Formula & Space group & System & Theory & Net spin moment of the cell [μB] & Largest spin moment on one atom [μB] \\
\hline
LiSr4B3N6 & Im-3m & neutral N vacancy, 28-atom cell & TM & 0.926 & 0.093 \\